Simulation summary

H-covered AlN(0001)-2×2 with N adatoms, neutral B atom on Al's site, 1.00 nm² cell | r2SCAN+rVV10 (remark: includes a rearrangement of the surface; the dopant has lost some of that site's bonds) | mean length of the B atom's bonds to the host (in the top atomic layer (a site that bears an adatom)) 1.83 Å | mean length of the B atom's bonds to the host (in the third atomic layer) 1.54 Å